First-principles data

Calculations on rhombohedral Cd3BeS3Se (R3m) with PET-OMAD-S (machine-learned potential) yield a c44 of 19.51 GPa, a Voigt-Reuss-Hill Poisson ratio ν_VRH of 0.342, a speed of sound (longitudinal, polycrystalline) of 4.409 km s⁻¹, a transverse wave speed c_T in a polycrystalline solid of 2.162 km s⁻¹ and a Debye temperature derived from elastic moduli of 256.6 K.
With PET-MAD-S 1.6 (machine-learned potential), we obtain for orthorhombic Ga3Al2Sb5 (Imm2) a volume per atom of 29.2 Å^3/atom.
Calculations on SnSiGe (Cm) (+1.6% biaxial strain in the (100) plane, other dimensions held) with DFT (PBE) (remark: without LO-TO splitting) yield a highest Γ-point phonon frequency of 364 1/cm.
With SevenNet-l3i5 (machine-learned potential), we obtain for Ba2ScBiO6 (P4/mmm) (remark: without LO-TO splitting) a highest Γ-point phonon frequency of 570 1/cm.
With r2SCAN+D3(BJ), we obtain for tetragonal CdSnAs2 (P-4m2) a Debye temperature derived from elastic moduli of 230.2 K. When CdSnAs2 (I-42d) is measured, the Debye temperature is 223 K (from elastic constants).
Calculations on a 2D form of WTe2 with DFT (PBEsol) yield a calculated energy band gap of 1.20 eV.
With DFT (r2SCAN), we obtain for trigonal Sc2InN3 (P-3m1) (ε_biax = -1.2% in the (0001) plane) a calculated energy band gap of 1.34 eV.
With optB88-vdW, we obtain for orthorhombic Hf3ZrO8 (Amm2) (-1.6% [100] uniaxial strain) a calculated energy band gap of 4.36 eV.
With DFT (PBE), we obtain for monoclinic In3PAsBi (Pm) a crystallographic density D_x of 5.753 g cm⁻³, a mean distance to the closest neighbouring atom of 2.681 Å, an a of 7.775 Å, a lattice parameter b of 4.453 Å, a unit-cell edge length c of 10.99 Å and a cell angle beta (conventional cell) of 90.31 deg.
With DFT (PBE), we obtain for Ga2BAs3 (P3m1) (-1% biaxial strain in the (0001) plane) a calculated energy band gap of 0.00 eV.
With DFT (LDA), we obtain for trigonal Ge2SbScTe5 (P3m1) (ε_biax = +3.6% in the (0001) plane) a strain energy of 19.43 meV/atom and a half-trace of the in-plane stress tensor (compression negative) of 2.967 GPa.
With HSE03, we obtain for cubic perovskite KSnI3 (Pm-3m) a calculated minimum direct band gap of 0.629 eV.
With PBE+D3(BJ), we obtain for alpha-Bi2SeO5 an electron effective mass of 0.64 m₀.
Calculations on a 2D form of GaTe (ε_biax = -2.4% in plane) with DFT (PBEsol) yield an ionisation energy of 5.16 eV.
Calculations on Y2Al3BN6 (Cm) (at 6 GPa) with DFT (r2SCAN) yield a calculated minimum direct band gap of 2.609 eV.
With EAM (force field), we obtain for hexagonal WMoCo6 (P-6m2) (-1% [11-20] uniaxial strain) a strain energy of -22.47 meV/atom and a stress along the uniaxial loading direction (positive for tension) of 9.343 GPa.